- Cs2LiInCl4 (P4mm), Te substituting for Cl (next to 1 Li), 1 in 16: SCAN (remark: doubtful: it includes the strain energy of another functional's geometry) substitution energy 3.93 eV